First-principles data

Calculations on a Ta dopant on a Zr site (next to 3 C) in AlZr3CN (space group P-3m1) (1 in 18) with MS-B86bl (remark: doubtful: it includes the strain energy of another functional's geometry) yield a ΔE_sub of 0.2 eV.

With r2SCAN meta-GGA, we obtain for a Mg dopant on a Cu site in stannite CdCu2GeTe4 (1 in 8) a ΔE_sub of -1.0 eV.

Calculations on a Pt dopant on a Ru site (4-fold site) in Ru6MgAs4 (space group P-6m2) (1 in 18) with vdW-DF-cx (remark: doubtful: it includes the strain energy of another functional's geometry) yield a ΔE_sub of -0.5 eV.

Calculations on Ag substituting for Ir (site 1 of 2) in RuIr2Co (space group I-4m2) (1 in 16) with BLYP (remark: doubtful: it includes the strain energy of another functional's geometry) yield a ΔE_sub of 1.7 eV.

Calculations on Mo substituting for Hf in Hf2Ni9As (space group P4/mmm) (1 in 8) with N12 (remark: doubtful: it includes the strain energy of another functional's geometry) yield a ΔE_sub of 2.4 eV.

With r2SCAN meta-GGA, we obtain for a Ge dopant on a P site (site 1 of 3) in AlB4P3As2 (space group R3m) (1 in 12) a ΔE_sub of 1.5 eV.

With DFT (PBEsol), we obtain for a Rh dopant on an Au site in B11 AuTi (space group P4/nmm) (1 in 16) a ΔE_sub of 0.0 eV.

With MACE-MPA-0 (machine-learned potential), we obtain for Ge substituting for Sn in AgCuZnSnSe4 (space group I-4) (1 in 4) a ΔE_sub of 0.4 eV.

Calculations on a Si dopant on a Ge site (9-fold site) in Y5Ge6 (space group Cmmm) (1 in 18) with MACE-MPA-0 (machine-learned potential) yield a ΔE_sub of 0.1 eV.

Calculations on a Ge dopant on a Ti site in antiperovskite AlTi3C (1 in 24) with PET-OMat-S (machine-learned potential) yield a ΔE_sub of 2.9 eV.

With r2SCAN meta-GGA, we obtain for a Zn dopant on a Ga site (4-fold site) in Ga3Au4Sr2Ge (space group C222) (1 in 9) a ΔE_sub of 0.1 eV.

With optPBE-vdW, we obtain for Bi substituting for Ge (site 1 of 3) in Sn4Ge3Si3 (space group Cm) (1 in 9) (remark: doubtful: it includes the strain energy of another functional's geometry) a ΔE_sub of 0.7 eV.

Calculations on an In dopant on a Si site in AlCo2Si2 (space group P-3m1) (1 in 18) with r2SCAN meta-GGA yield a ΔE_sub of 1.8 eV.

Calculations on Sn substituting for Al in VMnFeAl (space group F-43m) (1 in 8) with SCAN+rVV10 (remark: doubtful: it includes the strain energy of another functional's geometry) yield a ΔE_sub of 1.4 eV.

Calculations on a Ba dopant on a La site (14-fold site) in Sn2RhLa (space group C2/m) (1 in 8) with PET-OMAD-S (machine-learned potential) yield a ΔE_sub of 0.5 eV.

With PET-OMat-S (machine-learned potential), we obtain for an Al dopant on an In site in ordered In0.5Ga0.5Sb (space group I-42d) (1 in 8) a ΔE_sub of 0.0 eV.

With HSE06 hybrid DFT, we obtain for a Ba dopant on a Sr site (8-fold site) in Sr2B2S5 (space group P1) (1 in 8) a ΔE_sub of -0.1 eV.

Calculations on an As dopant on a Te site (next to 4 Pb and 2 Sn) in SnPbSTe (space group P-1) (1 in 8) with PET-MAD-S 1.6 (machine-learned potential) yield a ΔE_sub of 0.6 eV.

Calculations on Y substituting for Cr in Cr3Si (space group Pm-3n) (1 in 24) with PET-OMat-S (machine-learned potential) yield a ΔE_sub of 3.7 eV.

Calculations on an Y dopant on a Nb site in Nb2C (space group P-3m1) (1 in 18) with DFT-LDA (remark: doubtful: it includes the strain energy of another functional's geometry) yield a ΔE_sub of 1.3 eV.

Calculations on a Pd dopant on a Cu site in Al7Cu2Hf3 (space group C2/m) (1 in 6) with DFT (PBEsol) yield a ΔE_sub of -1.5 eV.

With r2SCAN meta-GGA, we obtain for a Fe dopant on a Cu site in Cu2NiBa (space group R-3m) (1 in 16) a ΔE_sub of 0.5 eV.

With DFT (PBEsol), we obtain for a Se dopant on an O site in K2H6PbO6 (space group R-3) (1 in 24) (remark: doubtful: the cell isn't fully relaxed) a ΔE_sub of 2.7 eV.

Calculations on C substituting for As (site 2 of 2) in In7P2As2Sb3 (space group Cm) (1 in 6) with DFT-LDA (remark: doubtful: it includes the strain energy of another functional's geometry) yield a ΔE_sub of 3.4 eV.

Calculations on an In dopant on an Ag site in SnAg2Au (space group P4/mmm) (1 in 16) with DFT (PBEsol) (remark: doubtful) yield a ΔE_sub of 0.1 eV.

With SevenNet-l3i5 (machine-learned potential), we obtain for Sb substituting for Ta in MgTa2O6 (space group P42/mnm) (1 in 8) a ΔE_sub of 5.1 eV.

With vdW-DF3-opt2, we obtain for a Pb dopant on a Si site in β-Y2Si2O7 (1 in 6) a ΔE_sub of 7.8 eV.

Calculations on an Al dopant on a Ga site in GaIr5Mg2B2 (space group P4/mbm) (1 in 4) with r²SCAN+rVV10 yield a ΔE_sub of -0.8 eV.

With MACE-MPA-0+D3(BJ) (machine-learned potential), we obtain for Na substituting for K in CsKMgPb (space group Ama2) (1 in 8) a ΔE_sub of 0.3 eV.

Calculations on Si substituting for O (site 1 of 3) in gamma-Ti3O5 (space group C2/c) (1 in 20) with r²SCAN+rVV10 (remark: doubtful: it includes the strain energy of another functional's geometry) yield a ΔE_sub of 8.7 eV.

Calculations on a W dopant on a vanadium site (site 1 of 2) in V2ZrCaO8 (space group I-4m2) (1 in 6) with r2SCAN meta-GGA (remark: doubtful) yield a ΔE_sub of 2.4 eV.

With r²SCAN+rVV10, we obtain for Ga substituting for Ir in Ca4IrO6 (space group R-3c) (1 in 4) a ΔE_sub of -2.8 eV.